Simulation summary

Formula & Space group & System & Functional & Result \\
\hline
LaHfCo10 & Pmmm & neutral La interstitial, 24-atom cell, from the pure elements & PET-OMat-S (machine-learned potential) & ΔE_f 3.67 eV \\
monoclinic HfTi₅C₃ & C2/m, #12 & neutral vacancy on the C sublattice (site 2 of 4), 36-atom cell & DFT (r2SCAN) & DOS within ~0.4 eV of E_F 0.682 states/eV per atom \\
Cd5Hg2ZnS8 & P1 & neutral Hg-on-Cd antisite (site 4 of 5), 32-atom cell & GW (G0W0 from r2SCAN) & calculated largest spacing between adjacent energy levels near the Fermi level 1.333 eV; calculated HOMO-LUMO energy gap ΔE_HL 1.333 eV \\
rhombohedral Pd₃AuSn₂Sb₆ & R-3, #148 & neutral Sb-on-Sn antisite defect, 24-atom cell & MS0 & DOS within ~0.4 eV of E_F 0.399 states/eV per atom \\